Crystal, Symmetry, Case, Functional, Bulk modulus [GPa], expt.
cubic Laves phase LaAl2, -, -, PET-OMAD-S (machine-learned potential), 62, bulk modulus 69 GPa
zinc blende CdSe, -, +1% (001) biaxial strain, PBEsol, 50, unstrained CdSe (P63mc): bulk modulus 55 GPa
cubic ZnAgSb, F-43m, -, PBEsol, 77, -
Y2AsP, P4/mmm, -, PBEsol, 87, -
trigonal CdHgSSe, P3m1, -, PBEsol, 55, -
trigonal HfWC, P3m1, -, r2SCAN, 249, -
trigonal GaBPSb, P3m1, -, PET-OMAD-S (machine-learned potential), 87, -
SnGeSe4, I-4, -, PBEsol, 16, -
hexagonal Nb2CSi, P-6m2, -, PBEsol, 217, -
tetragonal YScP2O8, I-4m2, -, PBE, 137, -
rhombohedral Sc2InAlN4, R-3m, -, PBEsol, 213, -
orthorhombic ScY2AlN4, Cmmm, -, PBEsol, 179, -
TiAgAl2, P4/mmm, -, MACE-MPA-0 (machine-learned potential), 119, -
SnSi3C4, P-43m, -, PET-OMAD-S (machine-learned potential), 191, -
tetragonal TiRhCuAl, P4mm, -, MACE-MPA-0 (machine-learned potential), 153, -
tetragonal CuInTe2, I-42d, at p = 3 GPa, PBEsol, 65, "CuInTe2 (chalcopyrite, I-42d) at ambient pressure: bulk modulus 45.4 GPa"